Calculated properties

We ran DFT-r2SCAN on Ag₂RbF₅ (C2/c) and found that its electric field gradient (EFG) V_zz at rubidium nuclei is -3.38 ×10²¹ V/m², its Rb quadrupolar asymmetry parameter η_Q is 0.05, its Rb quadrupolar coupling magnitude is 10.9 MHz and its highest zero-field quadrupole resonance frequency of the Rb nuclei is 5.46 MHz.

We ran DFT-r2SCAN on Ru₂YB₂ (Fddd) and found that its electric field gradient (EFG) V_zz at boron nuclei is -1.22 ×10²¹ V/m², its B quadrupolar asymmetry parameter η_Q is 0.59, its B quadrupolar coupling magnitude is 1.20 MHz and its highest zero-field quadrupole resonance frequency of the B nuclei is 0.633 MHz.

When Hg₂MgSe₃ (Imm2) is calculated with r2SCAN+rVV10, the electric field gradient (EFG) V_zz at magnesium nuclei is -0.27 ×10²¹ V/m², the Mg quadrupolar asymmetry parameter η_Q is 0.57, the Mg quadrupolar coupling magnitude is 1.28 MHz and the highest zero-field quadrupole resonance frequency of the Mg nuclei is 0.364 MHz.

We ran DFT-r2SCAN on ZnCo₂MnN (P4/mmm) and found that its electric field gradient (EFG) V_zz at manganese nuclei is -8.17 ×10²¹ V/m², its Mn quadrupolar asymmetry parameter η_Q is 0.00, its Mn quadrupolar coupling magnitude is 65.2 MHz, its highest zero-field quadrupole resonance frequency of the Mn nuclei is 19.6 MHz, its electric field gradient (EFG) V_zz at cobalt nuclei is 4.17 ×10²¹ V/m² and its Co quadrupolar asymmetry parameter η_Q is 0.36.

When BaBi2F12 (P1) is calculated with r2SCAN+rVV10, the electric field gradient (EFG) V_zz at barium nuclei is 7.94 ×10²¹ V/m², the Ba quadrupolar asymmetry parameter η_Q is 0.84, the Ba quadrupolar coupling magnitude is 45.3 MHz and the highest zero-field quadrupole resonance frequency of the Ba nuclei is 25.2 MHz.

When MoNb₂Ti₃B₄ (Amm2) is calculated with DFT-r2SCAN, the electric field gradient (EFG) V_zz at niobium nuclei is 7.59 ×10²¹ V/m², the Nb quadrupolar asymmetry parameter η_Q is 0.13, the Nb quadrupolar coupling magnitude is 58.7 MHz, the highest zero-field quadrupole resonance frequency of the Nb nuclei is 9.77 MHz, the electric field gradient (EFG) V_zz at molybdenum nuclei is 3.20 ×10²¹ V/m² and the Mo quadrupolar asymmetry parameter η_Q is 0.85.

We ran r2SCAN+rVV10 on AuRb₂AsS₄ (P2₁/m) and found that its electric field gradient (EFG) V_zz at arsenic nuclei is -5.25 ×10²¹ V/m², its As quadrupolar asymmetry parameter η_Q is 0.79, its As quadrupolar coupling magnitude is 39.5 MHz and its highest zero-field quadrupole resonance frequency of the As nuclei is 21.7 MHz.

When RuInI₆ (C2) is calculated with r2SCAN+rVV10, the electric field gradient (EFG) V_zz at indium nuclei is 2.36 ×10²¹ V/m², the In quadrupolar asymmetry parameter η_Q is 0.44, the In quadrupolar coupling magnitude is 44.1 MHz, the highest zero-field quadrupole resonance frequency of the In nuclei is 7.23 MHz, the electric field gradient (EFG) V_zz at ruthenium nuclei is -16.2 ×10²¹ V/m² and the Ru quadrupolar asymmetry parameter η_Q is 0.06.

When C₁₂H₁₅IO₆ (P2₁) is calculated with r2SCAN+rVV10, the electric field gradient (EFG) V_zz at iodine nuclei is 112 ×10²¹ V/m², the I quadrupolar asymmetry parameter η_Q is 0.13, the I quadrupolar coupling magnitude is 1857 MHz and the highest zero-field quadrupole resonance frequency of the I nuclei is 555 MHz.

When CrMnKCl₆ (P3̄1c) is calculated with r2SCAN+U+rVV10, the electric field gradient (EFG) V_zz at chlorine nuclei is 10.2 ×10²¹ V/m², the Cl quadrupolar asymmetry parameter η_Q is 0.85, the Cl quadrupolar coupling magnitude is 20.2 MHz and the highest zero-field quadrupole resonance frequency of the Cl nuclei is 11.3 MHz.

We ran DFT-r2SCAN on CuCaSrGe₃ (Fmmm) and found that its electric field gradient (EFG) V_zz at strontium nuclei is -0.60 ×10²¹ V/m², its Sr quadrupolar asymmetry parameter η_Q is 0.69, its Sr quadrupolar coupling magnitude is 4.41 MHz, its highest zero-field quadrupole resonance frequency of the Sr nuclei is 0.706 MHz, its electric field gradient (EFG) V_zz at calcium nuclei is -0.05 ×10²¹ V/m² and its Ca quadrupolar asymmetry parameter η_Q is 0.87.

When K2TaI2Br4 (P-1) is calculated with r2SCAN+rVV10, the electric field gradient (EFG) V_zz at potassium nuclei is -0.28 ×10²¹ V/m², the K quadrupolar asymmetry parameter η_Q is 0.92, the K quadrupolar coupling magnitude is 0.415 MHz, the highest zero-field quadrupole resonance frequency of the K nuclei is 0.235 MHz, the electric field gradient (EFG) V_zz at tantalum nuclei is 19.3 ×10²¹ V/m² and the Ta quadrupolar asymmetry parameter η_Q is 0.61.